Calculated properties

At the rev-vdW-DF2 level, a neutral native chromium interstitial (Crᵢ) in rhombohedral chromium silicon tritelluride (R3̄) (30-atom host supercell, chemical potentials taken from the elemental phases) shows an energy of formation of 1.4 eV.
According to PET-OMat-S (machine-learned potential), a neutral H interstitial in Ti2CN (R-3m) (28-atom cell, from the pure elements) has an energy of formation of 1.4 eV.
At the SevenNet-l3i5 (machine-learned potential) level, a neutral Ru vacancy in hcp Ru (P63/mmc) (36-atom cell, from the pure elements) shows an energy of formation of 1.6 eV.
According to vdW-DF, a neutral missing titanium atom (VTi) in orthorhombic TiGeO₄ (Cmmm) (24-atom host supercell, chemical potentials taken from the elemental phases) (remark: doubtful: it includes the strain energy of another functional's geometry) has an energy of formation of 14.4 eV.